DFT results

compound	space group	system	method	result
W2MoS6	Cm	+1.2% biaxial strain in the (001) plane	r²SCAN+D3(BJ)	unit-cell parameter a 12.64 Å; lattice constant b 3.208 Å; c lattice constant 9.595 Å; D_calc 6.615 g cm⁻³; avg. NN distance rNN 2.400 Å; distance from sulfur to the closest atom in its first coordination shell 2.391 Å
PbB2O3F2	P31m, #157	-	r²SCAN+rVV10	hole conductivity effective mass (directional harmonic mean) 1.658 mₑ